At the CHGNet 0.3.0 (machine-learned potential) level, cubic Zn4TiSiO8 [F-43m, cubic] shows a bulk modulus of 178 GPa.